{"compound": "a-ZrF4", "system": "top Zr atom (originally bonded to 6 F) carrying 4 acac (the surface has 4 F fewer), 1.39 nm² slab cell", "method": "r2SCAN+rVV10", "remark": "a state may be metastable; crowded by its periodic images; one site of one small amorphous model", "atomic charge of Zr from Bader analysis [e]": 2.82, "summed ligand Bader charge [e]": -2.45, "outward atomic displacement of Zr [Å]": 0.98, "minimum Zr-surface bond length [Å]": 2.10, "CN of Zr to the surface (remaining bonds, excluding ligands)": 2}